Calculated properties

Compound & Symmetry & Case & Functional & Remark & Result \\
\hline
gas-phase ion-pair formation e⁻ + SiMe2(OEt)2 → SiMe2(OEt)⁺ + OEt⁻ + e⁻ & - & - & PBE0-D3(BJ)//ωB97X-D3(BJ) & not checked against measurements & reaction threshold energy from thermochemistry at 0 K 9.33 eV \\
neutral hydrolysis of the Si–O bond of the borosilicate glass model cluster SiF$_{3}$–OB(OH)$_{2}$ in water & - & associative mechanism, in pure water, 3 extra water molecules treated explicitly & PBE0-D3(BJ)/SMD//B3LYP-D4 & this method missed its lab check; in ωB97M-V/SMD it lies below a neighboring minimum, so is no barrier from that side & relative Gibbs energy of TS2 (hydrogen transfer, 25 °C, separated reactants as zero) 2.4 kJ mol⁻¹; ΔG$_{TS4}$ relative to the sum of the isolated reactants (Si-O scission, T = 25 °C) 19.1 kJ mol⁻¹ \\
gas-phase reaction TiCl(OMe)3 → TiCl(OMe)2 + OMe & - & - & ωB97M-V//PBE0-D3(BJ) & not checked against measurements; unsure, as CCSD(T) disagrees & DH_298 (bond dissociation enthalpy) 369.7 kJ mol⁻¹; reaction free energy at 298 K and 1 bar 315 kJ mol⁻¹; reaction free energy at 500 K and 1 bar 276 kJ mol⁻¹; reaction free energy at 700 K and 1 bar 236 kJ mol⁻¹ \\
4H-silicon carbide & P6$_{3}$mc & substitutional P on the Si site complexed with a Si monovacancy (P$_{Si}$–V$_{Si}$), 4H polytype, charge 0, spin 3/2, on the hexagonal site of Si and the quasi-cubic site of Si, about Cs symmetry, nucleus: Si with 4 C at 1.84 to 1.90 Å, 3.71 Å from the atom with the most spin, mean of 2 alike & HSE06 & the isotropic part lacks core polarization & ²⁹Si principal hyperfine coupling constant (smallest in magnitude) 9.33 MHz; middle principal silicon-29 HFC value by magnitude 9.87 MHz; ²⁹Si HF tensor principal value A$_{ii}$ (largest in magnitude) 10.2 MHz \\
Al$_{2}$O$_{3}$ on (0001) Al$_{0.25}$Ga$_{0.75}$N & - & O atom (bonded to 3 Al at 1.82 to 1.91 Å; 5.2 Å from the defect's centre; 1.4 Å into the amorphous Al2O3 from the interface at the N face (000-1) of Al0.25Ga0.75N) at an O vacancy (charge +2; 2.9 Å into the amorphous Al2O3 from the interface at the N face (000-1) of Al0.25Ga0.75N) in a stack & HSE06 ΔSCF & atoms' shifts narrowly missed their lab check; one small model of the interface; the glass has partly ordered; includes a wider rearrangement of the stack; atoms move off their sites & ΔE$_{B}$(O 1s) relative to the same atom in the defect-free system 2.90 eV \\
the first transition state in the aqueous cleavage of the Si-O bond of SiH2(OSiH3)-OSiH3 (a cluster model of hydrogen silsesquioxane) by HF2⁻ & - & 3 further explicit waters, etchant at 1 mol/L, associative path; at this point: Si-F forms & ωB97M-V/SMD//B3LYP-D4 & - & Wiberg bond order between the central Si and the leaving O 0.71; net atomic charge of the silicon centre from intrinsic atomic orbitals 1.34 e; q$_{IAO}$(leaving O) -1.01 e; Wiberg index for the partially formed Si-F bond 0.20 \\
H-covered Si(001)-2×1 & - & reaction GeCl4(g) + H* → GeCl3* + HCl(g) (exchange with a surface group; the two bonds swap partners) at a surface Si atom, A = 2.36 nm² per surface cell & HSE06-D3(BJ)//r2SCAN+rVV10 & not checked against measurements & adsorption energy before reaction (negative if bound) -0.48 eV; ΔE$_{rxn}$ from the separated reactants to the separated products -0.52 eV; product-complex energy relative to the separated reactants (products adsorbed, not yet desorbed) -0.69 eV; E$_{des}$ (product) 0.17 eV \\
nickel monoaluminide & Pm$\bar{3}$m & randomly distributed substitutional Ni on Al sites, Al-site fraction 12%, overall site fraction 6.1/100 & PBEsol & - & root mean square deviation (RMSD) of atomic positions from the lattice sites 0.06 angstrom; largest principal strain against the perfect crystal at equal volume (in any cell, uncertain by up to 2 points) 0.9 % \\